When the reaction HCl(g) → HCl(surface, split or whole) on SrO-terminated, hydroxylated and reconstructed tetragonal SrTiO3(001) surface with two-Sr-bridging OH and lattice OH, after uptake of 1.7 HCl per nm² (periodic surface cell, 1.21 nm² in area) is calculated with rev-vdW-DF2//r²SCAN+rVV10 (remark: not checked against measurements; a rebuilt layer, which a real surface needn't reach), the mean differential reaction energy over the range from zero to this coverage is -1.88 eV and the mean energy change of the reaction on going from 0.8 nm⁻² to this coverage is -1.86 eV.

We ran RPBE//r²SCAN+rVV10 on the reaction S(g) → S(surface) on copper (100) surface, bare before adsorption, with 11.8 × 10¹⁴ S atoms/cm² adsorbed (periodic surface cell, 1.01 nm² in area) (remark: r2SCAN+rVV10 missed its lab check; a rebuilt layer, which a real surface needn't reach) and found that its mean differential reaction energy over the range from zero to this coverage is -3.60 eV.

When the reaction O(surface) + 2 HF(g) → 2 F(surface) + H2O(g) on initially bare (110) surface of rutile GeO2 after exchanging 3.7 oxygen atoms per square nanometer for 2 fluorine atoms apiece (periodic surface cell, 1.07 nm² in area) is calculated with r²SCAN+rVV10 (remark: not checked against measurements; sensitive to the slab's thickness), the mean differential reaction energy over the range from zero to this coverage is -1.46 eV and the mean energy change of the reaction on going from 2.8 nm⁻² to this coverage is -1.05 eV.

When the reaction O(surface) + Br2(g) → 2 Br(surface) + 1/2 O2(g) on restructured clean m-ZrO2(001) after substituting 2 Br for each of 5.6 O atoms per nm² (periodic surface cell, 1.07 nm² in area) is calculated with rev-vdW-DF2//r²SCAN+rVV10 (remark: not checked against measurements; a rebuilt layer, which a real surface needn't reach), the mean differential reaction energy over the range from zero to this coverage is 0.45 eV.

We ran RPBE//r²SCAN+rVV10 on the reaction HI(g) → I(surface) + 1/2 H2(g) on initially bare W(110), after adsorbing 1.2 I per nm² (0.85 nm² cell) (remark: r2SCAN+rVV10 missed its lab check) and found that its mean differential reaction energy over the range from zero to this coverage is -1.93 eV.

We ran RPBE//r²SCAN+rVV10 on the reaction 1/2 O2(g) → O(surface) on initially bare Ta(110), after adsorbing 6.5 O per nm² (0.92 nm² cell) (remark: r2SCAN+rVV10 missed its lab check) and found that its mean differential reaction energy over the range from zero to this coverage is -4.53 eV and its mean energy change of the reaction on going from 4.3 nm⁻² to this coverage is -4.35 eV.

When the reaction 1/2 Cl2(g) → Cl(surface) on initially bare Si(111), with adatoms and rest atoms (2×2), after adsorbing 5.2 Cl per nm² (1.53 nm² cell) is calculated with r²SCAN+rVV10 (remark: this method missed its lab check on metals; a rebuilt layer, which a real surface needn't reach), the mean differential reaction energy over the range from zero to this coverage is -2.75 eV and the mean energy change of the reaction on going from 3.9 nm⁻² to this coverage is -2.63 eV.

When the reaction F(g) → F(surface) on initially clean, unterminated 4H-SiC(11-20) after adsorbing 11.2 nm⁻² of F (periodic surface cell, 1.07 nm² in area) is calculated with r²SCAN+rVV10 (remark: this method missed its lab check on metals; a rebuilt layer, which a real surface needn't reach), the mean differential reaction energy over the range from zero to this coverage is -5.47 eV.

When the reaction 1/2 F2(g) → F(surface) on initially clean GaAs(110) after adsorption of 5.9 F atoms per nm² (periodic surface cell, 1.35 nm² in area) is calculated with RPBE//r²SCAN+rVV10 (remark: r2SCAN+rVV10 missed its lab check on metals; a rebuilt layer, which a real surface needn't reach), the mean differential reaction energy over the range from zero to this coverage is -3.21 eV and the mean energy change of the reaction on going from 4.4 nm⁻² to this coverage is -3.58 eV.

When the reaction HBr(g) → HBr(surface, split or whole) on surface obtained by adsorbing 7.0 HBr per nm² on the bare (001) face of anatase TiO2 (periodic surface cell, 1.28 nm² in area) is calculated with rev-vdW-DF2//r²SCAN+rVV10 (remark: not checked against measurements; a rebuilt layer, which a real surface needn't reach; the starting surface has a lower form), the mean differential reaction energy over the range from zero to this coverage is -1.11 eV and the mean energy change of the reaction on going from 5.5 nm⁻² to this coverage is -0.32 eV.

We ran r²SCAN+rVV10 on the reaction N(surface) + 3 HBr(g) → 3 Br(surface) + NH3(g) on GaN(10-10) from a bare start, with 3.0 N per nm² substituted, each by 3 Br (periodic surface cell, 0.99 nm² in area) (remark: not checked against measurements; a rebuilt layer, which a real surface needn't reach) and found that its mean differential reaction energy over the range from zero to this coverage is -4.00 eV and its mean energy change of the reaction on going from 2.0 nm⁻² to this coverage is -2.89 eV.

When the reaction H(g) → H(surface) on ruthenium (10-10) surface, bare before adsorption, with 8.7 × 10¹⁴ H atoms/cm² adsorbed (periodic surface cell, 0.92 nm² in area) is calculated with RPBE//r²SCAN+rVV10 (remark: r2SCAN+rVV10 missed its lab check; its electronic state is in doubt; r2SCAN+rVV10's magnetism here may be an artefact), the mean differential reaction energy over the range from zero to this coverage is -2.73 eV.

We ran RPBE//r²SCAN+rVV10 on the reaction H(surface) + 1/2 Cl2(g) → Cl(surface) + 1/2 H2(g) on diamond(111), with one H on each top C atom, after replacing 18.3 H per nm² by Cl (0.88 nm² cell) (remark: r2SCAN+rVV10 missed its lab check on metals; a rebuilt layer, which a real surface needn't reach) and found that its mean differential reaction energy over the range from zero to this coverage is 1.19 eV.

We ran HSE06//r²SCAN+rVV10 on the reaction O(surface) + F2(g) → 2 F(surface) + 1/2 O2(g) on initially clean m-WO3(001) after O → 2 F exchange at 0.9 O sites per nm² (periodic surface cell, 1.08 nm² in area) (remark: not checked against measurements) and found that its mean differential reaction energy over the range from zero to this coverage is -3.81 eV.

When the reaction O(surface) + 2 HBr(g) → 2 Br(surface) + H2O(g) on initially bare (110) surface of rutile SnO2 after exchanging 7.0 oxygen atoms per square nanometer for 2 bromine atoms apiece (periodic surface cell, 1.29 nm² in area) is calculated with HSE06//r²SCAN+rVV10 (remark: not checked against measurements; a rebuilt layer, which a real surface needn't reach; sensitive to the slab's thickness), the mean differential reaction energy over the range from zero to this coverage is -0.72 eV and the mean energy change of the reaction on going from 4.7 nm⁻² to this coverage is 0.14 eV.

When the reaction HBr(g) → Br(surface) + 1/2 H2(g) on initially bare Si0.5Ge0.5(100), with buckled dimers (p(2×2)), after adsorbing 9.8 Br per nm² (1.23 nm² cell) is calculated with r²SCAN+rVV10 (remark: this method missed its lab check on metals; a rebuilt layer, which a real surface needn't reach; one random arrangement of the alloy), the mean differential reaction energy over the range from zero to this coverage is -1.27 eV.